Formula  Space group  Case  Theory  Remark  Result
first transition state in the aqueous cleavage of the Zn-O bond of Zn(OH)(H2O)2-OIn(OH)2(H2O) (a cluster model of an oxide of In, Ga, Zn or Sn, such as IGZO or ITO) by HF2⁻  -  3 further explicit waters, etchant at 1 mol/L, a path on which the metal first binds the new group; at this point: Zn-F forms  B3LYP-D4/C-PCM  -  forming bond–leaving group bond angle 83 °
hafnon (HfSiO4)  -  Si(Hf)–Al(Si) pair, charge -1, atom: O with 1 Al at 1.74 Å and 2 Hf at 2.03 to 2.20 Å, 1.7 Å from the defect  HSE06 ΔSCF on r2SCAN geometries  such values missed their lab check  O 1s core-level binding energy shift from the defect-free crystal -1.27 eV
theta-Al2O3  -  K(i), in the lowest-energy configuration along its migration path  hybrid DFT (HSE06)  not checked against measurements  Ω_rel for q = +1 with EF at the valence-band maximum 18.9 Å³; relaxation volume ΔV_rel of the +1 charge state, Fermi energy at the conduction band edge 26.2 Å³
aqueous conversion of [Mn(C2H5O7P2)(OH)(H2O)3]⁻ (octahedral, quintet, ligand bound by 2 phosphoryl O, protonated at alcohol O and phosphoryl O) to [Mn(C2H5O7P2)(OH)(H2O)2]⁻ (square pyramidal, quintet, ligand bound by 2 phosphoryl O, protonated at alcohol O and phosphoryl O)  -  balanced by liquid water; ligand, in any protonation state: 1-hydroxyethane-1,1-diphosphonate  LC-ωPBE-D3(BJ)/SMD//B3LYP-D4 with no outer waters  not checked against measurements  ΔG°(25 °C) 3.4 kJ/mol
InGaAs2  -  primary knock-on gallium atom, CuAu-type ordered zincblende, As_4 first-neighbour shell, 144 atoms, T = 0 K, direction [-0.41 -1 -0.02] at 41° to the closest bond, passing 1.3 Å from the As atom 4.7 Å ahead, one MD run with a 24.8 eV recoil  r2SCAN molecular dynamics  -  E_pot(t = 652.86 fs) − E_pot(perfect crystal) 12.65 eV; E_pot(t = 975.36 fs) − E_pot(perfect crystal) 11.54 eV; E_pot(t = 1462.86 fs) − E_pot(perfect crystal) 10.22 eV
3/4-ML Cl-covered GaN(0001) (ML = one Cl per top Ga)  -  top Ga atom (originally bonded to 3 N and 2 Cl) carrying 1 SCH3 (the surface has 1 Cl fewer), cell area 1.05 nm²  r2SCAN+rVV10  the polar slab has an unscreened field  Bader partial charge on the gallium atom 1.61 e; total Bader charge on the ligands -0.35 e; outward atomic displacement of Ga -0.01 angstrom; shortest bond length between the Ga atom and the surface 1.95 angstrom; Nb(Ga–surface), remaining 3
cristobalite-like GeSe2  I-42d  Pd on Ge's site  r2SCAN+rVV10 with HSE06 band edges  a charge may not be stable  lowest stable charge state q -3 e
GaSb (space group F-43m) doped with C to 1.1×10²¹ cm⁻³ (6.25% substitution of Sb)  -  ordered neutral dopants, r2SCAN+rVV10 lattice parameters of the pristine host, spin-orbit coupling neglected  TASK on r2SCAN geometries  not checked against measurements  number of free holes contributed by each dopant atom 1
amorphous In-Ga-Zn oxide (In:Ga:Zn = 3:1:1)  -  O atom (bonded to 2 In and 2 Ga; 2.77 Å from the defect) at an O vacancy holding two H (charge +2; as one H on metal and a hydroxyl; the missing O was bonded to 1 In and 2 Ga; nearest metals Ga at 1.9 Å, Ga at 2.2 Å, In at 2.8 Å, In at 3.4 Å and In at 3.5 Å)  HSE06 on r2SCAN geometries  such values missed their lab check; a learned potential made the glass  C_Q(¹⁷O) 2.75 MHz
interstitial H near the interface of HfO2 on Si(001)  -  7.9 Å into the Si from interface 2, the lower (001) face of Si against HfO2, bonded to 2 Si at charge +1, bonded to 1 Si at charge -1  hybrid DFT (HSE06)  one site in one model; its depth differs with its charge; this method missed its lab check  effective U for charge state 0 -0.13 eV
the product complex of the gas-phase abstraction Rh(EtCp)(CO)2 + F → Rh(cyclo[C(CHCH3)CHCHCHCH])(CO)2 + HF  -  doublet  ωB97X-D3(BJ)  -  r(C–H) of the scissile bond 3.19 angstrom; C-H MBO (bond broken on reaction) 0.00; F–H distance (bond formed in the reaction) 0.95 angstrom; Mayer bond index of the F-H bond that the reaction creates 0.92
near-interface trivalent silicon (two Si back bonds, one O back bond), Al2O3 on Si(001)  -  0.6 Å into the Si from interface 1, the upper (001) face of Si against Al2O3, total charge -1, reaction: Si-H → H in one of that atom's back bonds  HISS  one path at one site in one model; a carrier stays in the bands, so the reacting atoms have another charge; the same calculation in HSE06 missed its lab check  forward activation energy 2.27 eV; reverse energy barrier 0.14 eV; EFS − EIS 2.13 eV
zinc-blende GaP  -  O(P)–Mg(Ga) pair, charge 0, atom: Mg with 1 O at 2.10 Å and 3 P at 2.52 Å, part of the defect  HSE06 ΔSCF on r2SCAN geometries  such values missed their lab check, which had only other elements; one k-point can split like atoms by about 0.3 eV; the frozen core may make Mg's shifts 10 to 20% too large  Mg 2p binding energy minus that of magnesium substituting for gallium in charge state -1 1.34 eV
O-site N near the a-Al2O3/a-In3GaZn2O8 interface  -  mixed Ga/Zn coordination (2 Ga, 1 Zn), 2.4 Å inside a-In3GaZn2O8 from interface 1  DFT (r2SCAN)  one site in one model; one charge is only metastable; the glass itself may hold the carrier; includes a wider rearrangement of the stack; not converged with the cell's size; the same calculation in HSE06 missed its lab check  Fermi level above the amorphous In3GaZn2O8 VBM at which charge states +2 and +1 have equal formation energy 1.32 eV
gaseous YH(NEtMe)2⁻  -  doublet, anion of: bis(ethylmethylamido)hydridoyttrium  ωB97X-D3(BJ)  -  Hirshfeld partial charge on yttrium 0.12 e; Hirshfeld charge q of the H atom bonded only to the central Y -0.30 e; least positive Hirshfeld charge on one ethylmethylamido ligand -0.41 e; most positive Hirshfeld charge on one ethylmethylamido ligand -0.40 e; Hirshfeld ρs(Y) 0.87; Hirshfeld spin density on the terminal H of the central Y atom 0.01
amorphous oxide with a metal composition of In:Ga:Zn = 2:1:1  -  O atom (bonded to 1 In and 3 Zn; 2.85 Å from the defect) at an O vacancy with one H 2.1 Å away (charge -1; as H on metal; the missing O was bonded to 2 In and 1 Ga; the metals nearest to the vacant site are Ga at 1.5 Å, In at 1.7 Å, In at 2.3 Å, Ga at 3.8 Å and In at 3.9 Å)  DFT (r2SCAN)  such values missed their lab check; a learned potential made the glass; metals trap two of the electrons, and in HSE06 such forms are almost never as stable as charge +1  C_Q(¹⁷O) 3.58 MHz; EFG tensor asymmetry 0.75
Pca21 Hf0.5Zr0.5O2 with N replacing 1.56% of the anions and F replacing 1.56% of the anions  -  zero stress, one Hf16Zr16O62NF SQS supercell, coherent switching path through the t-phase  DFT (r2SCAN)  the same calculation in r2SCAN+rVV10 missed its lab check; real films switch at far lower fields  intrinsic Ec from the steepest slope of the path (forward) 15.0 MV/cm; ideal coercive field from the steepest point of the switching energy profile, backward 13.8 MV/cm
TaN  P-62m  migration of the Rh interstitial  DFT (r2SCAN)  not checked against measurements  migration energy along [001] 2.71 eV; upper bound on the 3D migration barrier 3.39 eV; E_int − E_min, with E_int for the true interstitial and E_min for the lowest-energy form, on a host site 0.82 eV; migration barrier for purely interstitial diffusion, without occupying a host lattice site 1.89 eV
RuCl2* dissociation to RuCl* + Cl* on the RuAl(110) surface exposing both Al and Ru  -  -  r2SCAN+rVV10//rev-vdW-DF2  this method puts whole depositions too far uphill; the slab's lower magnetic state isn't used  reaction energy with each species adsorbed separately -0.23 eV
amorphous In-Ga-O with In:Ga = 1:1  -  In atom (bonded to 6 O at 2.05 to 2.43 Å) (the lower in coupling of 2 such), defect-free, melt-quenched sample 7  LAK on r2SCAN geometries  such values missed their lab check, which had only other elements; a learned potential made the glass  ¹¹⁵In NQCC (C_Q) -375 MHz
first intermediate in the aqueous cleavage of the Si-O bond of Si-OH at a corner of the cage Si4O6, whose other corners bear H (a cluster model of SiO2) by water (helped by H3PO4)  -  3 further explicit waters, etchant at 1 mol/L, associative path; at this point: adduct  ωB97M-V/SMD//B3LYP-D4  -  bond order (Wiberg) of the Si–O linkage to the departing fragment 0.77; IAO-derived charge of the silicon center 1.87 e; IAO charge on the leaving O -0.89 e
amorphous InGaZnO4 of low density (4.75 g/cm³)  -  O atom (neighbours Ga at 2.01 Å (which has 4 O), Zn at 2.05 Å (4 O), Zn at 2.06 Å (4 O), In at 2.23 Å (6 O); 2.28 Å from the defect) at an O vacancy (charge +2; the missing O was bonded to 2 Ga and 2 Zn; nearest metals Ga at 1.7 Å, Zn at 2.1 Å, Ga at 2.5 Å, Zn at 2.7 Å and Ga at 3.1 Å), 1 eV broadening, energy scale calibrated to ZnO's measured peak  r2SCAN with a full core hole  not checked against measurements; a learned potential made the glass; includes a lasting rearrangement of the glass  σ_peak (O K-edge absorption, 1st of 2 peaks) 1.17 Mb; peak absorption cross section at the oxygen K edge (2nd peak out of 2) 0.93 Mb
β-Ga2O3  C2/m  Li on Ga's site next to Zr on Ga's site, charge +1, spin 1, on the Ga site with 4 O at a mean 1.84 Å and the Ga site with 6 O at a mean 2.00 Å, about C1 symmetry, nucleus: Ga with 6 O at 1.93 to 2.06 Å, 2.01 Å from the atom with the most spin  r2SCAN on HSE06 geometries  -  ⁶⁹Ga quadrupole coupling constant 11.3 MHz; Voronoi spin population of the atom -0.008 electrons
reaction Cu(hfac)(vtms)* → Cu(vtms)* + hfac* on Al-terminated θ-CuAl2(001) precovered with 1.6 hfac per nm²  -  1.83 nm² cell, hfac: hexafluoroacetylacetonate, vtms: vinyltrimethylsilane, SiC5H12  r2SCAN+rVV10//rev-vdW-DF2  the same calculation in rev-vdW-DF2 missed its lab check on clean surfaces' barriers; the layer rearranges into a higher form than its reference, and a lower one may exist  transition-state energy relative to the gas-phase reactant -1.79 eV